At the rev-vdW-DF2 level, monoclinic Al2Si2O7 (C2/m) shows a formation energy from the elements of -3.03 eV per atom. Measurements on Al2Si2O7 (phase not stated) find a formation enthalpy of -767.5 kcal/mol (298 K).
According to SevenNet-l3i5 (machine-learned potential), LaPdZn2 (R3m) has a frequency of the lowest Γ-point optical mode (negative values denote imaginary frequencies) of 43.16 cm⁻¹.
According to HISS, In2GaAl2As5 (R3m) has a computed band gap of 1.42 eV.
At the HSE06 hybrid DFT level, CsCo2P2 (I4/mmm) (-1.6% uniaxial strain along [001]) shows a computed band gap of 0.00 eV.